DFT results

GGA-PBEsol gives Al₆PtPd₂ (Immm) a volumetric mass density of 6.17 g/cm³, an E_compound − E_competing phases of 51 meV per atom and a DOS at the Fermi level of 0.38 per eV per atom.
r²SCAN gives IrRbO₃ (P6₃/mmc) a volume of 15.3 Å³/atom.
r²SCAN predicts that Al₂SiSe (1 0 3) (I4̄2d) has a specific surface energy of 0.89 J/m².
HSE06 gives Hf₂N₂Te (P6₃/mmc) an E_f of -1.55 eV/atom.
r²SCAN gives NbCuO₄ (P2/c) an E_f of -1.87 eV/atom.
r²SCAN gives Nb₃₈TaO₄₀ (P4) a net magnetic moment μ of 0.00 μ_B/atom.
r²SCAN predicts that magnesium orthovanadate (Mg₃V₂O₈) (Cmce) has a self-trapping energy E_ST of a hole of 0.60 eV and a depth of the hole polaron level of 1.73 eV.
r²SCAN predicts that Na₅SbO₅ (C2/c) (element: Na) has a sodium binding energy (weakest-bound atom) of 3.48 eV, a deintercalation potential of the least strongly bound Na atom of 3.48 V, a decrease in cell volume on removing the least strongly bound Na atom of -2.6 Å3, a change in total magnetic moment of the cell on removing one Na atom of 1 μ_B and a Na deintercalation onset voltage of 3.48 V.
r²SCAN with spin-orbit coupling predicts that Bi₄Ca₁₂K₃Se₃Br₉ (Pm3̄n) has a bandgap computed using r2SCAN with SOC of 1.42 eV.
G₀W₀@r²SCAN (with r²SCAN's spin-orbit coupling added) predicts that Zn₆Ba₅TlLi₅K₆GeF₃₆ (Cm) has a calculated G0W0+SOC direct band gap of 6.96 eV and a calculated G0W0+SOC direct–fundamental gap difference of 0.02 eV.
OFR2 predicts that VMo2Si6 (C222) has a volumetric mass density of 5.83 g/cm³ and a DOS at the Fermi level of 0.29 per eV per atom.
r²SCAN gives Dy2Ni2Sn (Immm) a volumetric mass density of 9.52 g/cm³, an E_compound − E_competing phases of 15 meV per atom and a DOS at the Fermi level of 0.63 per eV per atom.
HSE06 gives MgRb₂O₂ (Ibam) an E_f of -1.64 eV/atom.
r²SCAN+rVV10 predicts that Ag2WS4 (I-42m) (no spin) has an E_f of -0.34 eV/atom.
r²SCAN predicts that L12 GaPt₃ (2 2 1) (Pm3̄m) has a specific surface energy of 1.73 J/m².
r²SCAN gives Sc₄As₂O (I4/mmm) a net magnetic moment μ of 0.00 μ_B/atom.